1T-SnSe<sub>2</sub> (monolayer, free-standing), defect: In adatom / hybrid DFT (HSE06) (remark: the defect holds the carrier little better than the perfect sheet does; such values missed their lab check) / transition level above valence band (+2/+1) -0.53 eV / transition level below conduction band (+2/+1) 2.06 eV / transition level relative to the vacuum level (+2/+1) -7.11 eV
Ti<sub>2</sub>AlN (P6<sub>3</sub>/mmc), MAX phase, (10-10)[-12-10] shear, other stresses relaxed / DFT (r2SCAN) / volume change (at 21% shear strain) 1.2 % / volume change (at 24.5% shear strain) 1.2 % / volume change (at 26.2% shear strain) 1.2 % / volume change (at 28% shear strain) 0.9 %
Zr on Si's site near the interface of Hf0.5Zr0.5O2/SiO2 on Si(001), 2.5 Å into the amorphous SiO2 from interface 4, the lower (001) face of Si against SiO2, at a site bonded to 4 O, Fermi level at the VBM of Si, against hcp Zr and Si / hybrid DFT (HSE06) (remark: one site in one model; a hybrid's energy for a metal is a doubtful reference; not checked against measurements) / formation energy (charge 0) -1.25 eV
AlN (aluminum nitride), O<sub>N</sub>–O<sub>N</sub> pair, charge +1, spin 1/2, about Cs symmetry, nucleus: Al with 3 N at 1.88 to 1.91 Å and 1 O at 1.98 Å, 2.96 Å from the atom with the most spin, mean of 2 alike / r²SCAN on HSE06 geometries (remark: this charge is never the stable one) / quadrupole coupling eQVzz/h of ²⁷Al 10.4 MHz / net spin on the atom (in its Voronoi cell) 0.107 electrons
homogeneous gas-phase protolytic reaction between Ga(C<sub>2</sub>H<sub>5</sub>)(NH<sub>2</sub>)<sub>2</sub> and NH<sub>3</sub> producing Ga(NH<sub>2</sub>)<sub>3</sub> and C<sub>2</sub>H<sub>6</sub> / PW6B95-D3(BJ)//ωB97X-D3(BJ) / reaction enthalpy at 298 K -45.8 kJ/mol
ordered Hf<sub>0.5</sub>Zr<sub>0.5</sub>O<sub>2</sub> (Pc), F<sub>O</sub>–Al<sub>Zr</sub> pair, polar orthorhombic phase, Hf and Zr in alternate (001) planes, charge -1, spin 1/2, on the O site with 1 Hf and 2 Zr at a mean 2.11 Å, about C1 symmetry, nucleus: Zr with 7 O at 2.06 to 2.29 Å, 3.49 Å from the atom with the most spin / PBEsol on HSE06 geometries (remark: not checked against measurements) / quadrupole coupling eQVzz/h of ⁹¹Zr -19.2 MHz
ZrN (zirconium nitride) (Fm-3m), ruthenium on a zirconium site at a coherent twin boundary on (111) passing through the cation plane / DFT (r2SCAN) (remark: not checked against measurements; the reference site may not be converged; a lower structure may be missing) / segregation energy (on the site nearest the fault plane, negative if bound) -0.329 eV / change in the fault energy per 1% of sites (estimated for a dilute random solution) 5.1 mJ/m²
hydroxylated m-HfO<sub>2</sub>(-111) with 2.3 terminal and 2.3 bridging OH groups per nm², band of the Hf-Cl stretch of Cl bonded to Hf (2 modes per cell) at the reacting site after the step O-HfCl3* + H2O → O-HfCl2(OH)* + HCl (earlier: HfCl4 binds at O-H and loses Cl as HCl), computational cell 1.3 nm² in area / r²SCAN+rVV10 (remark: the product may have lower forms; less sure, as it couples to atoms that were held) / share of the named motion in the band 43 %
Sn/β-Si<sub>3</sub>N<sub>4</sub>(0001) (single adatom, clean surface) / r²SCAN+rVV10 (remark: this method missed its lab check on barriers; the surface is metastable, as it has a lower form) / hopping diffusion barrier in the easiest direction 0.732 eV
MFM capacitor of tetragonal (P4mm) PbZr<sub>0.5</sub>Ti<sub>0.5</sub>O<sub>3</sub> (001) with its VN(001) top and bottom electrodes shorted, 17 cation planes thick, ending in PbO, ordered alloy, rock-salt VN strained to fit the film, abrupt single-domain model / LDA on r²SCAN+rVV10 geometries (remark: the same calculation in r2SCAN+rVV10 missed its lab check; carriers spilled into the film in r2SCAN+rVV10, so barriers and fields reflect a pinned band edge, not the interface; includes any change in the interface's bonding) / change in the electron barrier on polarization switching (pointing away from the electrode minus toward it) -0.51 eV
N_O defect near the interface between amorphous HfO<sub>2</sub> and the amorphous In<sub>3</sub>GaZn<sub>2</sub>O<sub>8</sub> beneath it, 6.4 Å deep in the a-In<sub>3</sub>GaZn<sub>2</sub>O<sub>8</sub> layer measured from interface 1, bonded to 1 Ga, 2 In and 1 Zn / hybrid DFT (HSE06) (remark: one site in one model; this method missed its lab check) / isotropic N-14 hyperfine coupling of the atom with the most spin (charge state +2) 34.6 MHz
interstitial O in amorphous InGaZnO4 of low density (5.24 g/cm³), at a site where it rests at charge 0 as a peroxide ion, with O bonded to Zn at 1.96 Å, Zn at 2.10 Å, In at 2.23 Å, and O bonded to Zn at 2.01 Å, In at 2.32 Å / HSE06 (relaxed in HSE06) (remark: a learned potential made the glass; not checked against measurements, and a related check on crystals missed; one site in one model; a lower form exists) / transition level below conduction band (-1/-2) 1.53 eV / transition level above valence band (0/-2) 1.63 eV / transition level above valence band (-1/-2) 1.20 eV